## O6Pt3Zn [Cmmm, No. 65], vacant O site (VO), Wyckoff position 8p at (0.21, 0.37, 0)
r2SCAN with HSE06 band edges results
remark: further charges may be stable
number of unpaired electrons in the 0 charge state: 0.00
number of unpaired electrons in the -1 charge state: 1

## Hf2N2S [P-3m1], N vacancy
r2SCAN with HSE06 band edges results
remark: further charges may be stable
number of unpaired electrons in the +3 charge state: 0.00
number of unpaired electrons in the +2 charge state: 1
number of unpaired electrons in the +1 charge state: 0.00

## AlICl6 [P21], Mg on Al's site
r2SCAN+rVV10 with HSE06 band edges results
number of unpaired electrons in the +1 charge state: 0.00
number of unpaired electrons in the 0 charge state: 1
number of unpaired electrons in the -1 charge state: 0.00

## 2H-WS2 [P63/mmc], Ni on W's site
r2SCAN+rVV10 with HSE06 band edges results
number of unpaired electrons in the 0 charge state: 0.00
number of unpaired electrons in the -1 charge state: 1
number of unpaired electrons in the -2 charge state: 0.00